formula; system; method; remark; Zr 3d5/2 binding energy (referenced to the vacuum level of the adsorbate-free surface, calibrated to one measured line) [eV]
bare monoclinic ZrO2(-111); "surface Zr atom (bonded to 5 O, and to F of the adsorbate; 1.0 Å below the adsorbate-free surface's top heavy atom) beside reacted NF3 (split into NO (with O from the slab, with no bond to the surface) and 3 × F (on Zr)), coverage 0.75 per nm²"; HSE06 ΔSCF on r2SCAN+rVV10 geometries; "its lab check passed, but had no case like this; its calibration, in a metal, may not carry over; other products may be lower; less sure for a transition metal in a compound"; 187.20